Calculations on the (001) surface of SrCu2In5 (C2/m) (8.1 Å film) with LDA yield a workfunction of 4.18 eV.

With HSE06, we obtain for the (10-10) surface of Sr2NiCu (P63/mmc) (10.8 Å film) a workfunction of 2.93 eV.

With HISS, we obtain for a film, in (110) orientation, of HfCu$_{2}$In (about 9 Å thick, with Au for the outermost Cu) a D(E) averaged from about 0.2 eV below to about 0.2 eV above E$_{F}$ of 0.380 states/eV per atom.

With PBEsol, we obtain for the (110) surface of Ag7Al3 (Pmm2) (4.7 Å film) (remark: doubtful) a D(E) averaged from about 0.2 eV below to about 0.2 eV above E$_{F}$ of 0.317 states/eV per atom.